A neutral Bi vacancy (site 2 of 2) in SnGeBi₂Te₅ (space group R3m, No. 160) (36-atom simulation cell) was studied in HSE06, where its calculated max. energy gap near EF equals 0.561 eV and its calculated energy gap between occupied and unoccupied states equals 0.000 eV.
In substituting for Al in SrAl2As2 (space group R-3m) (1 in 14) was studied in HSE06, where its calculated max. energy gap near EF equals 0.674 eV and its calculated energy gap between occupied and unoccupied states equals 0.674 eV.
As measured, undoped Au4Tl2S3 (phase not stated) has a band gap of 1.63 eV (direct). Within HSE06, a neutral H interstitial in Au₄Tl₂S₃ (space group Pmmn, No. 59) (36-atom simulation cell) is found to have a calculated max. energy gap near EF of 1.676 eV and a calculated energy gap between occupied and unoccupied states of 0.000 eV.
Within MS1, a substitutional Br impurity at the Te site (site 2 of 3) in ordered KSbSe₀.₅Te₁.₅ (space group P1, No. 1) (site fraction 1/12) is found to have a calculated max. energy gap near EF of 0.539 eV and a calculated energy gap between occupied and unoccupied states of 0.000 eV.
A substitutional Sn impurity at the Al site (next to 4 As) in Al₃BP₂As₂ (space group Pmm2, No. 25) (site fraction 1/12) was studied in HSE06, where its calculated max. energy gap near EF equals 1.246 eV and its calculated energy gap between occupied and unoccupied states equals 0.000 eV.
A neutral Ba vacancy (site 2 of 2) in HfBa₂Te₄ (space group P2₁/m, No. 11) (28-atom simulation cell) was studied in r2SCAN, where its calculated max. energy gap near EF equals 1.911 eV and its calculated energy gap between occupied and unoccupied states equals 0.000 eV.
AuGa5Te8 (space group P-42m) was studied in HSE06, where its calculated max. energy gap near EF equals 0.941 eV and its calculated energy gap between occupied and unoccupied states equals 0.941 eV.
Within HSE06, a substitutional In impurity at the B site in CdB₂GeO₆ (space group R3̄, No. 148) (site fraction 1/8) is found to have a calculated max. energy gap near EF of 4.520 eV and a calculated energy gap between occupied and unoccupied states of 4.520 eV.